compound & symmetry & system & functional & vacuum work function [eV] \\
\hline
TaCoCuAl (110) & F$\bar{4}$3m & 8.4 Å film & OFR2 & 4.61 \\
RhAg$_3$Zn$_4$ (110) & P4/mmm & 6.5 Å film & HSE06 & 4.43 \\
WMoSi2 & P4mm & (110) surface, 8.9 Å film & r²SCAN & 4.50 \\
Pt$_2$PdSn$_6$ (10$\bar{1}$0) & P$\bar{3}$m1 & 3.9 Å film & HSE06 & 4.55 \\
YPtNi & P-62m & (10-10) surface, 17.6 Å film & r²SCAN+rVV10 & 3.46 \\
Zr$_3$RhPd$_2$Al$_3$ (10$\bar{1}$0) & P$\bar{6}$2m & 18.5 Å film & r²SCAN & 3.71 \\
Hf$_6$AlAs$_2$ (10$\bar{1}$0) & P$\bar{6}$2m & 18.8 Å film & PBEsol & 3.75 \\
PdIn$_2$ (100) & I4/mcm & 13.1 Å film & HSE06 & 3.72 \\